ordered Cd₀.₇₅Zn₀.₂₅Se(010) surface (space group Cm) (4.2 Å slab) was studied in GGA-PBEsol, where its mean distance to the nearest neighbour equals 2.469 Å, its distance between the film's outermost nuclei equals 3.131 Å and its shortest distance between two atoms equals 2.367 Å.
Within GGA-PBE, CoNi₂Si₆(101̄0) surface (space group P3̄m1) (9.9 Å slab) is found to have a mean distance to the nearest neighbour of 2.300 Å, a distance between the film's outermost nuclei of 8.753 Å and a shortest distance between two atoms of 2.240 Å.
Within GGA-PBE, the (110) surface of β-Mn2V2O7 (space group C2/m) (15.3 Å film) is found to have a mean distance to the nearest neighbour of 1.795 Å, a distance between the film's outermost nuclei of 14.59 Å and a shortest distance between two atoms of 1.719 Å.
Ir₂ZnB₂(101) surface (space group I4/mmm) (11.5 Å slab) was studied in GGA-PBEsol, where its mean distance to the nearest neighbour equals 2.191 Å, its distance between the film's outermost nuclei equals 10.70 Å and its shortest distance between two atoms equals 2.041 Å.
CuPt-type GaAs₀.₅Sb₀.₅(112̄0) surface (6.3 Å slab) was studied in GGA-PBEsol, where its mean distance to the nearest neighbour equals 2.499 Å, its distance between the film's outermost nuclei equals 4.881 Å and its shortest distance between two atoms equals 2.430 Å.
ordered In₀.₄Ga₀.₆As₀.₈Sb₀.₂(112̄0) surface (space group R3m) (6.3 Å slab) was studied in r²SCAN, where its mean distance to the nearest neighbour equals 2.500 Å, its distance between the film's outermost nuclei equals 4.937 Å and its shortest distance between two atoms equals 2.418 Å.
Within GGA-PBE, a thin (110)-oriented layer of InLiO (slab thickness of about 9 Å, indexed in the ordered cell, In atoms nearest the surface replaced with Tl) is found to have a mean distance to the nearest neighbour of 2.125 Å, a height between the outermost atoms of 7.182 Å and a distance from a replaced site to the nearest atom of the rest of the film of 2.262 Å.
Within GGA-PBEsol, Be₃Mn(111) surface (space group Pm3̄m) (7.4 Å slab) is found to have a mean distance to the nearest neighbour of 2.185 Å, a distance between the film's outermost nuclei of 5.718 Å and a shortest distance between two atoms of 2.124 Å.
Within PBE+D3(BJ), a sheet of ZrSnS2Se2 (space group Pm) (2 layers) is found to have a mean distance to the nearest neighbour of 2.583 Å, a height between the outermost atoms of 9.104 Å and a mean spacing of the layers of 5.985 Å.
Within GGA-PBEsol, the (110) surface of Ti5Te2Se2 (space group C2/m) (10.0 Å film) is found to have a mean distance to the nearest neighbour of 2.551 Å, a distance between the film's outermost nuclei of 8.385 Å and a shortest distance between two atoms of 2.413 Å.
niobium pentoxide(100) surface (space group Pmmn) (9.5 Å slab) was studied in GGA-PBEsol, where its mean distance to the nearest neighbour equals 1.858 Å, its distance between the film's outermost nuclei equals 8.539 Å and its shortest distance between two atoms equals 1.780 Å.
Ge₂Sb₂Se₅(010) surface (space group Cm) (5.6 Å slab) was studied in DFT-LDA, where its mean distance to the nearest neighbour equals 2.538 Å, its distance between the film's outermost nuclei equals 3.111 Å and its shortest distance between two atoms equals 2.470 Å.
Within GGA-PBEsol, TaWGe₂Si₂(010) surface (space group Amm2) (7.0 Å slab) is found to have a mean distance to the nearest neighbour of 2.576 Å, a distance between the film's outermost nuclei of 5.236 Å and a shortest distance between two atoms of 2.486 Å.
A 2D sheet of GeIn₂Te₄ (space group R3m) (2 layers thick) was studied in r2SCAN+rVV10, where its mean distance to the nearest neighbour equals 2.890 Å, its height between the outermost atoms equals 24.36 Å and its mean spacing of the layers equals 13.77 Å.
WSiGe(010) surface (space group Pmmn) (4.0 Å slab) was studied in GGA-PBEsol, where its mean distance to the nearest neighbour equals 2.566 Å, its distance between the film's outermost nuclei equals 2.731 Å and its shortest distance between two atoms equals 2.418 Å.
ordered TiGe₀.₅Si₁.₅(100) surface (space group C2) (4.2 Å slab) was studied in GGA-PBE, where its mean distance to the nearest neighbour equals 2.472 Å, its distance between the film's outermost nuclei equals 2.522 Å and its shortest distance between two atoms equals 2.421 Å.
Within GGA-PBEsol, cubic nickel diphosphide(001) surface (5.4 Å slab) is found to have a mean distance to the nearest neighbour of 2.134 Å, a distance between the film's outermost nuclei of 3.373 Å and a shortest distance between two atoms of 2.126 Å.
A 2D sheet of arsenic trioxide (space group Fdd2) (3 layers thick) was studied in r2SCAN+D3(BJ), where its mean distance to the nearest neighbour equals 1.782 Å, its height between the outermost atoms equals 10.61 Å and its mean spacing of the layers equals 4.488 Å.
Within GGA-PBEsol, MoCrAl(110) surface (space group I4mm) (6.5 Å slab) (remark: doubtful) is found to have a mean distance to the nearest neighbour of 2.480 Å, a distance between the film's outermost nuclei of 4.657 Å and a shortest distance between two atoms of 2.392 Å.
Within GGA-PBEsol, WRu(112̄0) surface (space group R3̄m) (5.5 Å slab) is found to have a mean distance to the nearest neighbour of 2.591 Å, a distance between the film's outermost nuclei of 3.709 Å and a shortest distance between two atoms of 2.576 Å.
A (10-10) film of Ru (about 7 Å thick, with Ir for the outermost Ru) was studied in GGA-PBE, where its mean distance to the nearest neighbour equals 2.618 Å, its height between the outermost atoms equals 5.220 Å and its distance from a replaced site to the nearest atom of the rest of the film equals 2.616 Å.
Within GGA-PBE, the (100) surface of HfTi2 (space group C2/m) (15.9 Å film) is found to have a mean distance to the nearest neighbour of 2.872 Å, a distance between the film's outermost nuclei of 15.11 Å and a shortest distance between two atoms of 2.808 Å.
CdZn₂Se₃(010) surface (space group Imm2) (12.5 Å slab) was studied in GGA-PBE, where its mean distance to the nearest neighbour equals 2.483 Å, its distance between the film's outermost nuclei equals 10.98 Å and its shortest distance between two atoms equals 2.429 Å.
ordered TiSe₀.₅S₀.₅(100) surface (space group Imm2) (6.7 Å slab) was studied in GGA-PBE, where its mean distance to the nearest neighbour equals 2.467 Å, its distance between the film's outermost nuclei equals 5.796 Å and its shortest distance between two atoms equals 2.411 Å.